Calculated properties

Calculations on a Ga atom (bonded to 4 O; 3.54 Å from the defect) at an O vacancy (charge +2; the missing O was bonded to 1 In, 1 Ga and 1 Zn; nearest metals Zn at 1.7 Å, In at 2.3 Å, Ga at 2.3 Å, Ga at 3.3 Å and Zn at 3.5 Å) in a-InGaZnO4 at a low density of 4.75 g/cm³ with HSE06 on r2SCAN geometries (remark: such values missed their lab check; a learned potential made the glass) yield a quadrupole coupling C_Q of ⁷¹Ga of -12.9 MHz.